Simulation summary

formula	space group	theory	⟨dNN⟩ (Te site, 4-fold coordination) [angstrom]
TeCrO6	Pm	PBE+D3(BJ)	1.902